Simulation summary

monoclinic InGa₄Al₃N₈ [Cm, monoclinic], B_Al defect (site 3 of 3), site fraction 1/9 | DFT (LDA) (remark: doubtful: it includes the strain energy of another functional's geometry) | substitution energy E_sub 2.20 eV
orthorhombic MgYCu [Pbcm, orthorhombic], Al_Mg defect, site fraction 1/8 | MACE-MPA-0 (machine-learned potential) | substitution energy E_sub -0.70 eV
tetragonal Ba₂CuSi₂O₇ [P4̄2₁m, tetragonal], S_O defect (site 1 of 3), site fraction 1/28 | DFT-PBEsol | substitution energy E_sub 4.16 eV
NbAu2 [P6/mmm], Zn substituting for Nb, 1 in 9 | DFT-HSE06 (remark: doubtful: it includes the strain energy of another functional's geometry) | substitution energy E_sub 0.94 eV
monoclinic K₂Cd₂STe₂ [C2/m, monoclinic], Cl_S defect, site fraction 1/4 | PET-MAD-S 1.6 (machine-learned potential) | substitution energy E_sub -0.76 eV
TaWSSe3 [P3m1], Sc substituting for W (next to 6 Se), 1 in 6 | MS-B86bl (remark: doubtful: it includes the strain energy of another functional's geometry) | substitution energy E_sub -0.73 eV
monoclinic Pt₇Ag₅ [Cm, monoclinic], Zn_Pt defect (site 5 of 7), site fraction 1/21 | DFT-HSE06 (remark: doubtful: it includes the strain energy of another functional's geometry) | substitution energy E_sub -1.22 eV
Ag5Pb2O6 [P-31m], C substituting for O, 1 in 12 | MACE-MPA-0 (machine-learned potential) | substitution energy E_sub 4.95 eV